Simulation summary

Crystal  Space group  Theory  Result
IrInBa₄O₈  Cmmm  DFT (r2SCAN)  elastic constant (C44) 36.0 GPa; elastic constant (C55) 67.0 GPa; elastic constant (C66) 39.5 GPa
C₁₄H₂₆NiO₆  P1̄  r2SCAN+rVV10  elastic constant (C24) -1.9 GPa; elastic constant (C25) -1.3 GPa; elastic constant (C26) 1.3 GPa; elastic constant (C34) 0.7 GPa; elastic constant (C35) 2.5 GPa; elastic constant (C36) -1.4 GPa
RhFe₂Mn₃As₃  Amm2  DFT (r2SCAN)  elastic constant (C11) 187 GPa; elastic constant (C12) 98.9 GPa; elastic constant (C13) 98.6 GPa; elastic constant (C22) 211 GPa; elastic constant (C23) 102 GPa; elastic constant (C33) 228 GPa
Bi₅PdBa₂  I4mm  r2SCAN+rVV10  elastic constant (C11) 60.4 GPa; elastic constant (C12) 38.2 GPa; elastic constant (C13) 20.8 GPa; elastic constant (C33) 47.1 GPa; elastic constant (C44) 16.5 GPa; elastic constant (C66) 6.2 GPa